First-principles data

[HSE06 with spin–orbit coupling] InP1−xSbx (x = 0.3125)/CdSe interface (substrate: GaSb(110)): valence band offset (InP0.6875Sb0.3125 relative to CdSe) = 0.960 eV, calculated bandgap of CdSe = 1.389 eV
[HSE06 with spin–orbit coupling] MgSe1−xTex (x = 0.125)/InxAl1−xAs (x = 0.375) interface (substrate: InP(110)): valence band offset (MgSe0.875Te0.125 relative to In0.375Al0.625As) = -1.235 eV, calculated bandgap of MgSe0.875Te0.125 = 3.084 eV, calculated bandgap of In0.375Al0.625As = 1.559 eV
[a dielectric-dependent hybrid with spin–orbit coupling] BaZrxTi1−xO3 (x = 0.75)/LaLuO3 interface (substrate: BaZr0.75Ti0.25O3(001)): valence band offset (BaZr0.75Ti0.25O3 relative to LaLuO3) = -0.449 eV, calculated bandgap of BaZr0.75Ti0.25O3 = 4.255 eV, calculated bandgap of LaLuO3 = 6.602 eV
[a dielectric-dependent hybrid with spin–orbit coupling] β-(AlxGa1−x)2O3 (x = 0.75)/β-(AlxGa1−x)2O3 (x = 0.375) interface (substrate: β-Al0.25Ga1.75O3(010)) (remark: this method failed a lab check: barrier for holes): valence band offset (β-Al1.5Ga0.5O3 relative to β-Al0.75Ga1.25O3) = -0.149 eV
[a dielectric-dependent hybrid with spin–orbit coupling] KNbO3/BiScO3 interface (substrate: BiScO3(001)): valence band offset (KNbO3 relative to BiScO3) = -0.473 eV, calculated bandgap of KNbO3 = 2.833 eV, calculated bandgap of BiScO3 = 3.488 eV
[HSE06 with spin–orbit coupling] InAs0.625P0.375/CdS0.6875Se0.3125 on CdS0.6875Se0.3125(110): valence band offset (InAs0.625P0.375 relative to CdS0.6875Se0.3125) = 1.061 eV, calculated bandgap of InAs0.625P0.375 = 0.711 eV, calculated bandgap of CdS0.6875Se0.3125 = 1.804 eV
[HSE06 with spin–orbit coupling] Ge/HgxMg1−xS (x = 0.3125) interface (substrate: Ge(110)): valence band offset (Ge relative to Hg0.3125Mg0.6875S) = 2.105 eV, calculated bandgap of Ge = 0.716 eV, calculated bandgap of Hg0.3125Mg0.6875S = 2.590 eV
[a dielectric-dependent hybrid with spin–orbit coupling] SrHfxSn1−xO3 (x = 0.75)/LaLuO3 interface (substrate: SrHf0.75Sn0.25O3(001)): valence band offset (SrHf0.75Sn0.25O3 relative to LaLuO3) = -0.966 eV, calculated bandgap of SrHf0.75Sn0.25O3 = 6.666 eV, calculated bandgap of LaLuO3 = 6.581 eV
[HSE06 with spin–orbit coupling] GaP0.25Sb0.75/ZnSe0.625Te0.375 on InP(110): valence band offset (GaP0.25Sb0.75 relative to ZnSe0.625Te0.375) = 1.021 eV, calculated bandgap of GaP0.25Sb0.75 = 0.861 eV, calculated bandgap of ZnSe0.625Te0.375 = 1.740 eV
[a dielectric-dependent hybrid with spin–orbit coupling] SrxPb1−xSnO3 (x = 0.5)/KNbO3 interface (substrate: KNbO3(001)): valence band offset (Sr0.5Pb0.5SnO3 relative to KNbO3) = 0.521 eV, calculated bandgap of Sr0.5Pb0.5SnO3 = 3.367 eV, calculated bandgap of KNbO3 = 2.889 eV
[a dielectric-dependent hybrid with spin–orbit coupling] La0.5Y0.5Al0.5Sc0.5O3/Ba0.5Ca0.5Sn0.25Ge0.75O3 interface (substrate: La0.5Y0.5Al0.5Sc0.5O3(001)): valence band offset (La0.5Y0.5Al0.5Sc0.5O3 relative to Ba0.5Ca0.5Sn0.25Ge0.75O3) = 0.372 eV, calculated bandgap of La0.5Y0.5Al0.5Sc0.5O3 = 6.740 eV, calculated bandgap of Ba0.5Ca0.5Sn0.25Ge0.75O3 = 3.089 eV
[a dielectric-dependent hybrid with spin–orbit coupling] β-AlxIn1−xGaO3 (x = 0.75)/β-Al1.5In0.25Ga0.25O3 interface (substrate: β-Ga2O3(−201)) (remark: this method failed a lab check: barrier for holes): valence band offset (β-Al0.75In0.25GaO3 relative to β-Al1.5In0.25Ga0.25O3) = 0.238 eV
[a dielectric-dependent hybrid with spin–orbit coupling] KTaO3/NaTaO3 on SrTiO3(001): valence band offset (KTaO3 relative to NaTaO3) = 0.120 eV, calculated bandgap of KTaO3 = 3.854 eV, calculated bandgap of NaTaO3 = 4.452 eV
[a dielectric-dependent hybrid with spin–orbit coupling] LaScO3/KxNa1−xTaO3 (x = 0.5) interface (substrate: LaScO3(001)): valence band offset (LaScO3 relative to K0.5Na0.5TaO3) = -0.038 eV, calculated bandgap of LaScO3 = 6.168 eV, calculated bandgap of K0.5Na0.5TaO3 = 3.724 eV
[a dielectric-dependent hybrid with spin–orbit coupling] PbHfxSn1−xO3 (x = 0.5)/BaHfxSn1−xO3 (x = 0.25) interface (substrate: PbHf0.5Sn0.5O3(001)): valence band offset (PbHf0.5Sn0.5O3 relative to BaHf0.25Sn0.75O3) = 1.025 eV, calculated bandgap of PbHf0.5Sn0.5O3 = 3.609 eV, calculated bandgap of BaHf0.25Sn0.75O3 = 4.735 eV
[HSE06 with spin–orbit coupling] In0.625Ga0.375P0.5Sb0.5/In0.8125Ga0.1875P0.6875Sb0.3125 interface (substrate: GaSb(110)): valence band offset (In0.625Ga0.375P0.5Sb0.5 relative to In0.8125Ga0.1875P0.6875Sb0.3125) = 0.094 eV, calculated bandgap of In0.625Ga0.375P0.5Sb0.5 = 0.552 eV